First-principles data

Hf2Pd2V (I4/mmm); PBEsol (remark: doubtful: the cell and its end members may not have kept one structure); ΔH_mix relative to V3Pd2 (I4/mmm) and Hf3Pd2 (I4/mmm) -25.16 meV/atom